First-principles data

HfZrO4 (No. 2), Er at the Hf position, atomically ordered alloy by HSE06 → distance from the Er atom to its nearest neighbour, O (charge +1) 2.17 Å, displacement of the Er atom from the lattice site (charge +1) 0.17 Å, distance from the Er atom to its nearest neighbour, O (charge -1) 2.17 Å, displacement of the Er atom from the lattice site (charge -1) 0.03 Å
anatase TiO2 (No. 141), Er at the Ti position by DD-RSH-CAM (remark: this charge state isn't settled) → distance from the Er atom to its nearest neighbour, O (charge +3) 2.04 Å, displacement of the Er atom from the lattice site (charge +3) 0.56 Å, distance from the Er atom to its nearest neighbour, O (charge +1) 2.12 Å, displacement of the Er atom from the lattice site (charge +1) 0.09 Å, distance from the Er atom to its nearest neighbour, O (charge 0) 2.13 Å, displacement of the Er atom from the lattice site (charge 0) 0.03 Å